Calculations on BaSrZr2O6 (space group Imm2) (-1.2% uniaxial strain along [001]) with rigid-ion Morse (force field) yield an E_strain of 1.508 meV per atom and a uniaxial tensile stress (negative in compression) of -2.766 GPa.
With PET-OMat-S (machine-learned potential), we obtain for a 2D sheet of Bi3SbTe6 (+0.5% biaxial strain in its plane) an E_strain of 0.322 meV per atom and a mean in-plane stress (σxx + σyy)/2 (negative in compression) of 0.302 N/m.
Calculations on cubic Fe7Co (space group Im-3m) (-2.4% biaxial strain in the (001) plane) with PET-OMat-S (machine-learned potential) yield an E_strain of 9.777 meV per atom and an average in-plane stress (tensile positive) of -5.712 GPa.
Calculations on tetragonal InLiO (space group P4/mmm) (-2.25% biaxial strain in the (001) plane) with SevenNet-l3i5 (machine-learned potential) yield an E_strain of 8.519 meV per atom and an average in-plane stress (tensile positive) of -4.694 GPa.
With MACE-MPA-0+D3(BJ) (machine-learned potential), we obtain for w-boron nitride (space group P63mc) (-3% uniaxial strain along [0001]) an E_strain of 17.84 meV per atom and a uniaxial tensile stress (negative in compression) of -33.62 GPa.
Calculations on SnGeSSe (space group Pm) (+1% biaxial strain in the (001) plane) with rev-vdW-DF2 yield an E_strain of 1.100 meV per atom and an average in-plane stress (tensile positive) of 0.788 GPa.
With DFT-PBE, we obtain for In2PSb (space group R3m) (+2% biaxial strain in the (0001) plane) an E_strain of 6.925 meV per atom and an average in-plane stress (tensile positive) of 1.729 GPa.
With SevenNet-l3i5 (machine-learned potential), we obtain for Ruddlesden–Popper bilayer strontium ruthenate (space group I4/mmm) (-2.25% uniaxial strain along [110]) an E_strain of 2.682 meV per atom and a uniaxial tensile stress (negative in compression) of -2.803 GPa.
Calculations on rhombohedral KYS2 (space group R-3m) (-3% biaxial strain in the (0001) plane) with PET-OMat-S (machine-learned potential) yield an E_strain of 15.51 meV per atom and an average in-plane stress (tensile positive) of -3.267 GPa.
Calculations on 3C-SiC (space group F-43m) (-0.5% biaxial strain in the (111) plane) with PET-OMat-S (machine-learned potential) yield an E_strain of 0.938 meV per atom and an average in-plane stress (tensile positive) of -2.908 GPa.
With PET-OMat-S+D3(BJ) (machine-learned potential), we obtain for triclinic Na5H7Se4O18 (space group P-1) (+2.4% biaxial strain in the (010) plane) an E_strain of 2.385 meV per atom and an average in-plane stress (tensile positive) of 1.225 GPa.
With MACE-MPA-0 (machine-learned potential), we obtain for orthorhombic perovskite lanthanum scandate (-2.4% biaxial strain in the (001) plane) an E_strain of 12.93 meV per atom and an average in-plane stress (tensile positive) of -6.624 GPa.
With MEAM (force field), we obtain for rhombohedral MnFeCo3Ni3 (space group R-3m) (+0.75% biaxial strain in the (0001) plane) an E_strain of 1.293 meV per atom and an average in-plane stress (tensile positive) of 2.425 GPa.
Calculations on rutile HfO2 (space group P42/mnm) (+3% biaxial strain in the (001) plane, other dimensions held) with DFT-PBE yield an E_strain of 28.62 meV per atom and an average in-plane stress (tensile positive) of 11.22 GPa.
Calculations on a 2D sheet of Sr2CuO2I2 (+1% biaxial strain in its plane) with PET-OMAD-S (machine-learned potential) yield an E_strain of 1.875 meV per atom and a mean in-plane stress (σxx + σyy)/2 (negative in compression) of 1.302 N/m.
With DFT (LDA), we obtain for tetragonal SnGe (space group I-4m2) (-1% uniaxial strain along [110]) (remark: doubtful: it includes the strain energy of another functional's geometry) an E_strain of -0.466 meV per atom.